KCrO2 (space group P63/mmc) by r²SCAN+U → average spin moment per Cr atom including induced moments 3 μ_B
Na$_3$Fe$_2$SbO$_6$ (space group C2/m) by r²SCAN+U → average spin moment per Fe atom including induced moments 4 μ_B
monoclinic francium potassium manganese bromide (FrKMnBr4) (space group P21/m, No. 11) by r²SCAN+U+rVV10 → average spin moment per Mn atom including induced moments 5 μ_B
LaFePdSi$_2$ (space group I-4m2) by DFT (r2SCAN) → average spin moment per Fe atom including induced moments 2.87 μ_B
CaFeAuP (space group P4/nmm) by DFT (r2SCAN) → average spin moment per Fe atom including induced moments 2.52 μ_B
MgFeGaO$_4$ (space group Imma) by r²SCAN+U → average spin moment per Fe atom including induced moments 5 μ_B
C10H14CoN4O8 (space group P-1) by r²SCAN+rVV10 → average spin moment per Co atom including induced moments 3 μ_B
Sr$_3$Co$_2$IrO$_9$ (space group C2) by DFT (r2SCAN) → average spin moment per Co atom including induced moments 3.64 μ_B, average spin moment per Ir atom including induced moments 2.9 μ_B